Calculated properties

According to r2SCAN+rVV10, 2H-stacked WSe2 (P63/mmc) in which vanadium substitutes for 4.17% of the tungsten atoms (impurity density 6.7×10²⁰ cm⁻³) (bulk layered crystal, periodic array of neutral dopants, at the undoped r2SCAN+rVV10 lattice, site symmetry -6m2) (remark: not checked against measurements; the moment in the relaxation may come from a coarse k-mesh) has a supercell magnetic moment per dopant atom of 0.29 μ_B.
At the HSE06 level, a pair made of substitutional magnesium on the boron site and a boron vacancy in c-BN (charge -1, spin 1/2, about C1 symmetry, nucleus: N with 4 B at 1.56 to 1.58 Å, 2.43 Å from the atom with the most spin) (remark: the ground state is unsure) shows a ¹⁴N HFC principal value Aii (lowest in magnitude) of 4.84 MHz, a principal component of A(¹⁴N) with the second-largest magnitude of 4.88 MHz, a largest-magnitude principal value of the ¹⁴N hyperfine tensor of 13.0 MHz and a core contribution to A_iso(¹⁴N) of -2.47 MHz.
According to DD-r2SCAN, substitutional bismuth on the gallium site in monoclinic Ga2O3 (on the Ga site with 6 O neighbours at a mean 2.00 Å, net spin 0 μB at charge +2 and 1 μB at charge +1) (remark: the host also self-traps holes; such values missed their lab check) has a full width at half maximum of the emission band at 0 K for hole capture at charge +1 of 0.58 eV.
According to binary-encounter-Bethe (BEB) theory on G0W0 levels//ωB97X-D3(BJ), gaseous [InI3]2 (name: indium triiodide dimer) (remark: not checked against measurements) has a total electron-impact ionization cross section Q_ion(10 eV) of 0.268 Å², a total electron-impact ionization cross section Q_ion(12 eV) of 4.52 Å², a total electron-impact ionization cross section Q_ion(15 eV) of 12.4 Å², a total electron-impact ionization cross section Q_ion(20 eV) of 22.3 Å², a total electron-impact ionization cross section Q_ion(30 eV) of 33.5 Å² and a total electron-impact ionization cross section Q_ion(50 eV) of 39.8 Å².